formula  symmetry  system  method  remark  result
AcBrS  #129  [001] axis strained uniaxially by -2.4%  DFT (r2SCAN)  -  average volume per atom 31.7 Å³ per atom
CsZnAs  P4/nmm  -  N12-SX  -  calculated minimum direct band gap 0.418 eV
Pb5SnTe6  #162  -  GFN1-xTB (tight binding)  without LO-TO splitting  ω_max(Γ) 168 1/cm
niobium diboride (NbB2)  #141  -  DFT (PBEsol)  -  ρ0λ along c 6.545 10⁻¹⁶ Ω m²
Ag2CdSiSe2Te2  C2  -  DFT (r2SCAN)  -  ω_max(Γ) of the simulation cell 392.6 1/cm
Ga4Se3S  P63mc  -  rVV10  -  single-crystal elastic constant C13 12.38 GPa; single-crystal elastic constant C33 39.12 GPa; single-crystal elastic constant C44 8.60 GPa; Hill-averaged Poisson ratio 0.266
NSbTe  #14  +2% isotropic strain within the (001) plane  rVV10  without LO-TO splitting  ω_max(Γ) 2287 1/cm
MnTa  #221  -  DFT (PBEsol)  -  average volume per atom 13.9 Å³ per atom